{"compound": "α-cristobalite SiO2(101) with 4.9 single silanols per nm²", "system": "band of the O-H stretch of weakly hydrogen-bonded OH bonded to Si (2 modes per cell) at the reacting site after the step Ta-O-H* + HfCl4 → Ta-O-HfCl3* + HCl (earlier: TaCl5 binds at O-H and loses Cl as HCl, then H2O replaces the grafted group's Cl with OH, releasing HCl (four times)), 1.6 nm² cell", "method": "PBEsol", "remark": "such values missed their lab check in r2SCAN+rVV10; the product may have lower forms", "intensity-weighted mean harmonic frequency [cm^-1]": 3537}
{"compound": "monoclinic HfO2", "space_group": "#14", "system": "pair made of a Li interstitial and an In dopant on a Hf site, charge +1, spin 1/2, about C1 symmetry, nucleus: Li with 5 O at 1.84 to 2.13 Å, 1 In at 2.36 Å and 1 Hf at 2.62 Å, part of the defect, 6.38 Å from the atom with the most spin", "method": "r2SCAN on HSE06 geometries", "a_iso(⁷Li) [MHz]": -0.19, "lithium-7 axial hyperfine parameter (A∥ − a_iso)/2 [MHz]": 0.28, "⁷Li quadrupolar coupling constant C_Q [MHz]": -0.27, "atomic spin population (Voronoi partitioning) [electrons]": 0.000}